Compound & Space group & System & Theory & Valence band maximum below the vacuum level [eV] \\
\hline
Cd2HgTe3 & I-4m2 & (100) surface, 9.4 Å film & LDA & 5.37 \\